Calculated properties

At the HSE06 on r2SCAN geometries level, an O atom (bonded to 2 Ga and 2 Zn; 3.79 Å from the defect) at an O vacancy holding one H (charge +1; as H on metal; the missing O was bonded to 1 In and 2 Zn; nearest metals Zn at 1.5 Å, Zn at 1.6 Å, In at 2.5 Å, Ga at 2.9 Å and Zn at 3.4 Å) in underdense amorphous InGaZnO4 of density 5.53 g/cm³ (remark: such values missed their lab check; a learned potential made the glass) shows a ¹⁷O QCC (C_Q) of -2.53 MHz.